formula	space group	functional	result
Ba2CaSnTe4	P2/m	r²SCAN+rVV10	hole mass 4° off the ab-plane normal 0.65 m0; hole eff. mass (b direction) 0.98 m0; hole eff. mass (4° from a) 1.7 m0
Pb4AlSb3O13	R3m	r²SCAN	m_h (∥ ab) 1.9 m0; hole effective mass along c 16 m0
C6H4CoN4O2	P212121	r²SCAN+rVV10	hole effective mass along [100] 7.9 m0
Sc3GaO6	R-3	r²SCAN	m_h (∥ ab) 3.2 m0; hole effective mass along c 4.5 m0
MnNpI6	P-31m	r²SCAN+U+rVV10	m_h (∥ ab) 12 m0; hole effective mass along c 2.8 m0
KH2At	P21/m	r²SCAN+rVV10	hole effective mass along [100] 0.67 m0; hole eff. mass (b direction) 3.2 m0
NaLiTcF6	P-31c	r²SCAN	m_h (∥ ab) 32 m0; hole effective mass along c 43 m0
Y2W2O9	Pbcn	r²SCAN	hole eff. mass (b direction) 0.91 m0; hole effective mass along c 4.4 m0
C10H12O14Y2	P-1	r²SCAN+rVV10	hole eff. mass (10° from a) 2.6 m0; effective mass of holes at 14° to the ac-plane normal 7.4 m0
ScSiSe3	R-3	r²SCAN+rVV10	m_h (∥ ab) 2.5 m0; hole effective mass along c 1.6 m0
C2H5Cl	P21/c	r²SCAN+rVV10	hole eff. mass (3° from a) 2.1 m0; hole mass 3° off the ab-plane normal 8.2 m0; hole eff. mass (b direction) 10 m0
Na5CoO4	Pbca	r²SCAN+U	hole effective mass along [100] 3.8 m0; hole eff. mass (b direction) 30 m0
Na2Rh2NpS6	C2/m	r²SCAN	hole eff. mass (b direction) 6.1 m0; hole eff. mass (4° from a) 15 m0
Ta9VO25	I-4	r²SCAN	m_h (∥ ab) 7.4 m0; hole effective mass along c 5.5 m0
RaSi(PO4)2	C2/m	r²SCAN	hole eff. mass (b direction) 1.0 m0; hole effective mass m_h* at 10° to the [10−1] axis 4.8 m0; hole effective mass m_h* at 10° to the [101] axis 14 m0
Ca5GeBr12	C2/m	r²SCAN+rVV10	hole eff. mass (9° from a) 4.2 m0; hole eff. mass (b direction) 4.3 m0; hole mass 9° off the ab-plane normal 12 m0
P2S3	Pmn21	r²SCAN+rVV10	hole eff. mass (b direction) 1.6 m0; hole effective mass along c 2.4 m0; hole effective mass along [100] 4.1 m0
Cs4Ru2OCl10	Pbca	r²SCAN+rVV10	hole eff. mass (b direction) 12 m0; hole effective mass along [100] 19 m0; hole effective mass along c 28 m0
Na2Mo2O7	P-1	r²SCAN	hole eff. mass (2° from a) 3.6 m0; hole effective mass m_h* at 9° to the [01−1] axis 37 m0
AgCoRuF6	P-31c	r²SCAN+U	m_h (∥ ab) 16 m0
C2H8N8O6Sr	C2/c	r²SCAN+rVV10	hole eff. mass (b direction) 8.4 m0; hole mass 23° off the bc-plane normal 9.7 m0; hole effective mass m_h* at 7° to the [10−1] axis 22 m0
Mg2SiO4	Cmc21	r²SCAN	hole effective mass along [100] 0.78 m0; hole effective mass along c 8.8 m0; hole eff. mass (b direction) 29 m0
LaYSb2O8	I-4	r²SCAN	m_h (∥ ab) 5.5 m0; hole effective mass along c 5.7 m0
RbNaMg2P2	P4mm	r²SCAN+rVV10	m_h (∥ ab) 0.64 m0; hole effective mass along c 10 m0